Computed values

formula	space group	case	method	remark	result	measured
(110) Fe2 V3 surface	P4/mmm	thickness t = 4.1 Å	PBEsol+DMFT	-	max. long-lived d moment (PM state) 0.523 Bohr magnetons; largest unscreened (instantaneous) d-shell local moment 1.997 Bohr magnetons; mass enhancement m*/m 1.422	-
BaAu3Bi3	P63/m	(0001) surface, 12.0 Å film	GGA-PBEsol	-	workfunction 3.75 eV	-
(010) Al1 Ga1 Te3 surface	Cc	thickness t = 6.3 Å	HLE17	-	conduction band minimum below the vacuum level 5.31 eV	-
Sr3Au9Ag2	C2/m	Ga substituting for Au (8-fold site), 1 in 18	PET-OMat-S (machine-learned potential)	-	energy of substitution -0.22 eV	-
Br6 Li1 Na1 Sn2	R3	neutral Li-on-Sn antisite (site 1 of 2), supercell of 30 atoms	LC-ωPBE	-	calculated highest occupied to lowest unoccupied eigenvalue gap 4.526 eV	-
Al2 Nb1 Ni1	P4/mmm	Si atom occupying an Al lattice site, 1/16 substitution	r2SCAN+rVV10	-	D(E) averaged from about 0.4 eV below to about 0.4 eV above EF 0.376 states/eV per atom	-
F4 K1 Na1 O2 W1	P4/nmm	N atom occupying an O lattice site (site 1 of 2), 25% N substitution	MGGAC	-	net spin magnetic moment per cell 0.999 Bohr magnetons; largest atomic spin magnetic moment 0.524 Bohr magnetons	-
Ga1 Sc1 Y1	-	(100) surface slab, ~8 Å thick, indexed on the ordered crystal's axes, outermost Ga replaced by Al	SG4	-	workfunction 4.00 eV	-
Sr2Ir	-	(110) film, about 8 Å thick, with Pt for the outermost Ir	GGA-PBEsol	-	avg. NN distance rNN 3.050 Å; thickness t measured between outermost atomic centres 5.151 Å; separation between a replacement atom and the closest atom in the rest of the thin film 3.009 Å	-
K2CaBr4	C2/m	(100) surface, 6.1 Å film	LDA	-	surface energy σ 0.22 J m⁻²	-
Cr5 Se8 Tl1	P-1	Ni atom occupying a Cr lattice site (site 1 of 3), 1/10 substitution	HISS	-	calculated largest eigenvalue gap in the neighborhood of the Fermi level 0.470 eV; calculated highest occupied to lowest unoccupied eigenvalue gap 0.206 eV; net spin magnetic moment per cell 28 Bohr magnetons; largest atomic spin magnetic moment 3.225 Bohr magnetons	-
(10-10) Se1 Te2 Zn3 surface	P63mc	thickness t = 3.6 Å	HSE	-	calculated band gap 2.83 eV	-
Ba1 Hg2	Imma	-	BEEF-vdW	-	D(E) averaged from about 0.2 eV below to about 0.2 eV above EF 0.716 states/eV per atom	-
O2 Si1	C2	Se atom occupying a Si lattice site (site 4 of 4), 25% Se substitution	GGA-PBEsol	-	lattice parameter a 8.840 Å; unit-cell parameter b 11.73 Å; lattice parameter c 4.639 Å; mean dopant–neighbour distance over the 4 closest atoms 1.839 Å; volumetric strain based on volume per atom -2.310 %	-
Ga2 Nb1 Ta2	P4/mbm	-	SevenNet-l3i5 (machine-learned potential)	-	elastic stiffness constant C44 84.24 GPa; Poisson's ratio (Hill) 0.332; longitudinal wave velocity of the polycrystalline aggregate 4.868 km/s; isotropic aggregate VS 2.444 km/s; elastic Debye temperature θD 318.0 K	-
Cl17 P1 W6	Imm2	-	HSE	doubtful: a missing or small moment may come from starting with too little spin, or none	calculated largest eigenvalue gap in the neighborhood of the Fermi level 0.477 eV; calculated highest occupied to lowest unoccupied eigenvalue gap 0.322 eV	-
Hf2 S6 Se1 Te1 Zr2	Cm	-	r2SCAN+D3(BJ)	-	D(E) averaged from about 0.4 eV below to about 0.4 eV above EF 0.144 states/eV per atom; mixing energy relative to ZrHfS3Se and ZrHfS3Te in the Cm structure -0.472 meV/atom	-
P4 Pd1 Si3	I-42m	B atom occupying a Si lattice site (site 2 of 2), 1/12 substitution	r²SCAN	-	lattice parameter a 5.186 Å; lattice parameter c 10.56 Å; mean dopant–neighbour distance over the 4 closest atoms 2.048 Å; volumetric strain based on volume per atom -2.471 %	-
La2Ag3InAl4	P-4m2	neutral Ag vacancy (5-fold site), 30-atom cell, from the pure elements	HSE	doubtful: it includes the strain energy of another functional's geometry	defect formation energy 0.71 eV	-
(010) Br5 K2 Li3 surface	C2/m	thickness t = 4.2 Å	r²SCAN	-	surface energy σ 0.20 J m⁻²	-
Co4 Pd1 Se8	I-4m2	neutral Co vacancy, supercell of 26 atoms	HSE12s	-	D(E) averaged from about 0.4 eV below to about 0.4 eV above EF 0.327 states/eV per atom	-
S1 Sc12 Se15 Y2	P-4m2	-	LDA	-	D(E) averaged from about 0.4 eV below to about 0.4 eV above EF 0.455 states/eV per atom	-
(100) B1 N1 U1 surface	Cmcm	thickness t = 7.1 Å	HSE	-	calculated band gap 0.00 eV	-
(100) Co1 O6 Sr2 W1 surface	I4/m	thickness t = 11.0 Å	LDA	not the ground state	net magnetization 0.30 μ_B/atom	-
Hf5SSe8Te	Cm	sheet, 2 layers	HSE06+D3	-	cleavage energy Ecl 0.25 J m⁻²	-
O6 Ta2 W1	P42/mnm	-	r²SCAN	-	D(E) averaged from about 0.4 eV below to about 0.4 eV above EF 0.292 states/eV per atom	-
(010) Cu1 V3 surface	Cmmm	thickness t = 7.8 Å	HSE	doubtful: it includes the strain energy of another functional's geometry	surface energy σ 2.36 J m⁻²	-
(100) CrB-type NbB surface	-	thickness t = 9.8 Å	r²SCAN	-	workfunction 4.01 eV	NbB (Cmcm): work function 3.61 eV (298 K)
Mo1 Ta3 W4	R3	neutral Mo vacancy, supercell of 32 atoms	HSE	-	D(E) averaged from about 0.4 eV below to about 0.4 eV above EF 0.567 states/eV per atom	-
Au3Sn2Sb2	P-1	-	PET-MAD-S 1.6 (machine-learned potential)	-	average volume per atom 24.4 Å3/atom	-
As1 Au1 C2 Ti4	P-6m2	neutral As-on-Au antisite, supercell of 32 atoms	HSE	-	D(E) averaged from about 0.4 eV below to about 0.4 eV above EF 0.475 states/eV per atom	-
S1 Se7 Zn8	P1	neutral interstitial Se, 32-atom host supercell, chemical potentials taken from the elemental phases	MACE-MPA-0 (machine-learned potential)	-	defect formation energy 2.07 eV	-